MS-PBEl gives TaNbW2Se6Te2 (P3m1) (remark: doubtful: it includes the strain energy of another functional's geometry) a formation energy of -0.34 eV atom⁻¹.

mBEEF gives Ru5CrSi4 (P4/mmm, #123) (remark: not the ground state; doubtful: it includes the strain energy of another functional's geometry) a formation energy of -0.57 eV atom⁻¹.

hybrid DFT (HSE06) predicts that α-molybdenum digermanide has a formation energy of -0.21 eV atom⁻¹.

SevenNet-l3i5 (machine-learned potential) gives Pt3ZnPbSb (P1) (remark: doubtful: it relaxed to a cell whose proportions differ from the given one's by over 8%) a formation energy of -0.34 eV atom⁻¹.

hybrid DFT (HSE06) gives Al2GaLuO6 (P4/mmm, #123) (remark: doubtful: it includes the strain energy of another functional's geometry) a formation energy of -2.35 eV atom⁻¹.

DFT (LDA) gives InZrN2 (Fd-3m) (remark: doubtful: it includes the strain energy of another functional's geometry) a formation energy of -1.06 eV atom⁻¹.

rev-vdW-DF2 gives WMo2S2Te4 (P3m1) a formation energy of -0.41 eV atom⁻¹.

DFT (r2SCAN) gives Y6As2P3Te (C2/m, #12) a formation energy of -1.85 eV atom⁻¹.